Calculated properties

Crystal & Symmetry & Case & Theory & Calculated energy gap [eV] \\
\hline
Ga$_3$Pd$_2$Mg$_2$ & - & film with its surfaces parallel to the (001) planes, ~12 Å thick, indexed on the ordered crystal's axes, outermost Ga replaced by Zn & HSE12s & 0.00 \\
monoclinic SnSeTe & C2, monoclinic & - & LDA & 0.30 \\
monoclinic Sn$_4$ZrHfBa$_2$O$_{14}$ & C2, monoclinic & - & HSE06 & 4.07 \\
Bi$_4$CuAu$_5$ & - & film with its surfaces parallel to the (110) planes, thickness of about 12 Å, with substitution of the outermost Bi by Sb & HSE06 & 0.00 \\
orthorhombic Ga$_2$Ag$_3$Au$_8$ (110) & Cmmm, orthorhombic & thickness t = 13.9 Å & r2SCAN & 0.00 \\
NbZr$_2$ & - & film with its surfaces parallel to the (100) planes, thickness of about 8 Å, with substitution of the outermost Nb by Ta & HSE06 & 0.00 \\
orthorhombic CsHO & Pnma, orthorhombic & - & TASK & 6.26 \\
trigonal SnMn$_2$F$_6$ (11$\bar{2}$0) & P$\bar{3}$1m, trigonal & thickness t = 8.3 Å & HSE03 & 4.25 \\